Computed values

DFT-r2SCAN predicts that Ta7Mo (space group #139) has an electronic DOS in a window of about ±0.2 eV centered on the Fermi energy of 1.148 states/eV per atom. DFT-PBEsol gives a (001) thin film of RhPt3In (~8 Å thick ({110} of the parent tetragonal lattice)) an electronic DOS in a window of about ±0.2 eV centered on the Fermi energy of 1.117 states/eV per atom. mBEEF predicts that CaRuB (space group #129) has an electronic DOS in a window of about ±0.2 eV centered on the Fermi energy of 0.512 states/eV per atom. DFT (LDA) predicts that an isolated sheet of ordered Hf0.5Ti0.5S0.5Se1.5 (space group #6) (3 monolayers) has an electronic DOS in a window of about ±0.2 eV centered on the Fermi energy of 0.166 states/eV per atom. DFT-PBEsol predicts that the (111) surface of L12 Fe3Ni (space group Pm-3m) (6.0 Å film) has an electronic DOS in a window of about ±0.2 eV centered on the Fermi energy of 1.175 states/eV per atom, a spin polarization near the Fermi level of -54.68 % and a maximum local spin moment of 2.605 Bohr magnetons. DFT-r2SCAN gives the (100) Ti2Al5 surface (space group #12) (5.7 Å slab) an electronic DOS in a window of about ±0.2 eV centered on the Fermi energy of 0.996 states/eV per atom. r2SCAN-L predicts that CsNaHgF6 (space group #149) has an electronic DOS in a window of about ±0.2 eV centered on the Fermi energy of 1.210 states/eV per atom. r2SCAN+SOC predicts that the (001) Ag8Zn2Ga surface (space group #12) (12.2 Å slab) has an electronic DOS in a window of about ±0.2 eV centered on the Fermi energy of 0.343 states/eV per atom. DFT-HSE06 gives the (10-10) Pd7Ag2 surface (space group #162) (8.3 Å slab) an electronic DOS in a window of about ±0.2 eV centered on the Fermi energy of 0.869 states/eV per atom. rMS-RPBEl gives MnS2 (space group #166) an electronic DOS in a window of about ±0.2 eV centered on the Fermi energy of 0.137 states/eV per atom, a spin polarization near the Fermi level of -10.01 % and a maximum local spin moment of 2.963 Bohr magnetons. In experiments on MnS2 (pyrite, Pa-3), the ordered moment is 5 μB (for Mn). r2SCAN+SOC predicts that PdWP2 (space group #194) (remark: doubtful) has an electronic DOS in a window of about ±0.2 eV centered on the Fermi energy of 0.256 states/eV per atom. MS0 gives a (100) thin film of Sc3SiN (film thickness ~9 Å, plane indexed on the ordered lattice, In replacing the outermost Sc atoms) an electronic DOS in a window of about ±0.2 eV centered on the Fermi energy of 0.496 states/eV per atom. r2SCAN+SOC gives the (110) Rh2Pt3 surface (space group #139) (7.7 Å slab) an electronic DOS in a window of about ±0.2 eV centered on the Fermi energy of 1.516 states/eV per atom. HISS gives the (010) CaMg2Rh surface (space group #62) (7.8 Å slab) an electronic DOS in a window of about ±0.2 eV centered on the Fermi energy of 0.388 states/eV per atom. DFT-r2SCAN gives CaPt2In (space group #194) an electronic DOS in a window of about ±0.2 eV centered on the Fermi energy of 0.384 states/eV per atom. DFT-HSE06 gives SrAg2Zn (space group R3m) an electronic DOS in a window of about ±0.2 eV centered on the Fermi energy of 0.378 states/eV per atom and a ⟨vF⟩ of 8.907 10⁵ m/s.